Simulation summary

Within rev-vdW-DF2, Rh self-diffusion (bulk) (remark: the same calculation in r2SCAN missed its lab check) is found to have a migration barrier of the Rh vacancy of 1.88 eV and a migration barrier of the Rh self-interstitial of 0.22 eV.
Rh self-diffusion along the coincidence interface of Rh(111) with N-terminated wurtzite AlN(000-1) (matched at 4:3 surface cells, rotated by 30°, AlN strained by -0.1% and -0.1%) was studied in DFT (PBEsol) (remark: the same calculation in r2SCAN missed its lab check; an idealized interface; may depend on the cell's width), where its migration barrier of the Rh vacancy (along [-101]) equals 1.73 eV, its migration barrier of the Rh vacancy (along [1-21]) equals 1.73 eV, its migration barrier of the Rh self-interstitial (along [-101]) equals 0.09 eV and its migration barrier of the Rh self-interstitial (along [1-21]) equals 0.09 eV.